First-principles data

Formula	System	Method	Remark	Result
vacuum-separated HfO2 (111) slab containing 5 cation planes and constructed from the cubic structure (space group Fm-3m)	after adsorption of 4 H2O per 44 Å² on each of the two surfaces	r2SCAN+rVV10	not checked against measurements; the film left that phase as it relaxed, and what it became depends on the search	average Bader charge per cation in cation layer 1 from each surface, both sides averaged 2.67 e; average Bader charge per cation in cation layer 2 from each surface, both sides averaged 2.67 e; average Bader charge per cation in cation layer 3 from each surface, both sides averaged 2.67 e
alpha-quartz SiO2	P–S defect pair (P_Si–S_O), most favourable atomic arrangement for each defect charge	DD-r2SCAN	not checked against measurements	minimum eigenvalue of the elastic dipole tensor P(q = -1), electron chemical potential at the VBM (positive for a defect that expands the host) 5.8 eV; middle eigenvalue of the elastic dipole tensor, charge state -1, E_F at the valence band maximum (positive for lattice expansion) 8.3 eV; maximum principal elastic dipole, charge -1, E_F − E_VBM = 0 (positive for expansion) 12.5 eV